Q: What does PBE give for tin on the tantalum site in HfSiTa (space group No. 69) (substituted fraction x = 1/12)?
A: The mean density of states in a window of roughly ±0.4 eV centred on EF is 0.525 states/eV per atom.

Task: estimate the PBE+D3 result for zinc blende CSn(110) (3.6-Å-thick slab passivated with hydrogen).
Answer: electron affinity χ 2.03 eV

Task: estimate the rev-vdW-DF2 result for a two-dimensional structure of epsilon-GaTe (space group No. 187) (1 monolayer).
Answer: ionization potential 5.53 eV
Experimentally, GaTe (C2/m) has an ionisation energy of 4.95 eV.

Q: What does PBEsol give for a (001) film of Cr (about 10 Å thick, with Mn for the outermost Cr) (remark: doubtful)?
A: The net magnetic moment μ is 0.80 μ_B/atom.

Q: What does MACE-MPA-0 (machine-learned potential) give for O₄SiSn (space group No. 71)?
A: The V/N is 10.3 Å³/atom.

Task: estimate the PBE+D3(BJ) result for a two-dimensional structure of SSb₂Te₂ (space group No. 160) (1 monolayer).
Answer: average nearest-neighbor distance ⟨dNN⟩ 2.897 Å, vertical height h between the lowest and highest atoms 7.158 Å and a-axis lattice constant 4.117 Å

Task: estimate the EAM (force field) result for AgAl₃(112̄0) (space group No. 187) (10.1-Å-thick slab).
Answer: surface energy per unit area 1.08 J m⁻²

Task: estimate the HSE06@PBE result for GaLiSSe(100) (space group No. 31) (3.9-Å-thick slab).
Answer: calculated direct band gap 3.558 eV